- O vacancy occupied by a single H atom in amorphous In-Ga-Zn-O (In:Ga:Zn = 2:1:1), site average: HSE06 (relaxed in HSE06) + transition-state theory with r2SCAN prefactors (remark: a learned potential made the glass; not checked against measurements) log10 of the jump rate in Hz at 100 °C, lowest-barrier H hop between metal neighbours, charge state +1 -9.4, log10 of the jump rate in Hz at 250 °C, lowest-barrier H hop between metal neighbours, charge state +1 -2.9, log10 of the jump rate in Hz at 400 °C, lowest-barrier H hop between metal neighbours, charge state +1 0.7
- oxygen vacancy in amorphous Ga–Zn–O (Ga:Zn = 5:1), site average: HSE06 (relaxed in HSE06) + transition-state theory with r2SCAN prefactors (remark: a learned potential made the glass; not checked against measurements; leaves out hops that are too fast for the theory, which lowers the mean) log10 of the vacancy hop rate (s⁻¹), lowest-barrier hop, charge state +2, 100 °C 3.5
- interstitial O in a non-crystalline In-Ga-Zn mixed oxide (In:Ga:Zn = 2:1:3 by moles of metal), site average: HSE06 + transition-state theory with r2SCAN prefactors (remark: a learned potential made the glass; not checked against measurements; it may sooner change its charge at most sites; a lower hop is often missed) log10 k_hop, O-O bond passing to a different O pair via the lowest barrier, k in s⁻¹, q = 0, 100 °C -6.9, log10 k_hop, O-O bond passing to a different O pair via the lowest barrier, k in s⁻¹, q = 0, 250 °C -1.1, log10 k_hop, O-O bond passing to a different O pair via the lowest barrier, k in s⁻¹, q = 0, 400 °C 2.1
- H interstitial in amorphous In-Sb-O (In:Sb = 5:1), site average: HSE06 + transition-state theory with r2SCAN prefactors (remark: a learned potential made the glass; not checked against measurements; only 4 of 12 sites gave a value; a larger cell would probably lower r2SCAN's barrier at most sites) log10 of the hop rate (s⁻¹) for the lowest-barrier jump of metal-bound H to form a hydroxyl, charge state -1, 100 °C 4.7, log10 of the hop rate (s⁻¹) for the lowest-barrier jump of metal-bound H to form a hydroxyl, charge state -1, 250 °C 7.1, log10 of the hop rate (s⁻¹) for the lowest-barrier jump of metal-bound H to form a hydroxyl, charge state -1, 400 °C 8.5
- interstitial fluorine in low-density amorphous InGaZnO4 (5.24 g/cm³), site average: DD-PBE0 + transition-state theory with r2SCAN prefactors (remark: a learned potential made the glass; not checked against measurements; a lower hop is often missed; one hop doesn't show how mobile it is) log10(rate/s⁻¹) of the lowest-barrier F hop to a new site, q = -1, T = 100 °C 0.0, log10(rate/s⁻¹) of the lowest-barrier F hop to a new site, q = -1, T = 250 °C 3.6, log10(rate/s⁻¹) of the lowest-barrier F hop to a new site, q = -1, T = 400 °C 5.6
- interstitial H in a non-crystalline In-Mg-Zn mixed oxide (In:Mg:Zn = 3:1:2 by moles of metal), site average: HSE06 + transition-state theory with r2SCAN prefactors (remark: a learned potential made the glass; not checked against measurements; in r2SCAN it would probably ionise first at some sites) log10 of the jump rate in Hz at 100 °C, lowest-barrier H hop between metal neighbours, charge state -1 3.7, log10 of the jump rate in Hz at 250 °C, lowest-barrier H hop between metal neighbours, charge state -1 6.5, log10 of the jump rate in Hz at 400 °C, lowest-barrier H hop between metal neighbours, charge state -1 8.1
- H_i in a-InGaSnZnO (In:Ga:Sn:Zn = 2:1:1:2), site average: DD-PBE0 + transition-state theory with r2SCAN prefactors (remark: a learned potential made the glass; not checked against measurements) log10(rate/s⁻¹) at T = 100 °C, Grotthuss-type proton hop from O to O with the lowest barrier, charge +1 4.2, log10(rate/s⁻¹) at T = 250 °C, Grotthuss-type proton hop from O to O with the lowest barrier, charge +1 6.7, log10(rate/s⁻¹) at T = 400 °C, Grotthuss-type proton hop from O to O with the lowest barrier, charge +1 8.2
- O vacancy holding two H in amorphous In-Ga oxide (In:Ga = 1:1), site average: HSE06 + transition-state theory with r2SCAN prefactors (remark: a learned potential made the glass; not checked against measurements; leaves out hops that are too fast for the theory, which lowers the mean) log10 of the jump rate in Hz at 100 °C, lowest-barrier H hop between metal neighbours, charge state 0 -3.0, log10 of the jump rate in Hz at 250 °C, lowest-barrier H hop between metal neighbours, charge state 0 1.6, log10 of the jump rate in Hz at 400 °C, lowest-barrier H hop between metal neighbours, charge state 0 4.1
- oxygen vacancy in 3:2:1 amorphous In-Ga-Zn oxide (In:Ga:Zn cation ratio), site average: DD-PBE0 + transition-state theory with r2SCAN prefactors (remark: a learned potential made the glass; not checked against measurements; leaves out hops that are too fast for the theory, which lowers the mean) log10 of the vacancy hop rate (s⁻¹), lowest-barrier hop, charge state +2, 100 °C 3.9